First-principles data

HSE06 gives Os_{Mg} in rock-salt magnesia (charge +3, spin 3/2, about Oh symmetry, nucleus: Mg with 6 O at 2.03 to 2.18 Å, 3.06 Å from the atom with the most spin, mean of 12 alike) (remark: the isotropic part lacks core polarization) an isotropic ²⁵Mg hyperfine coupling a of -0.68 MHz and an axial ²⁵Mg hyperfine coupling b (A∥ = a + 2b) of -0.19 MHz.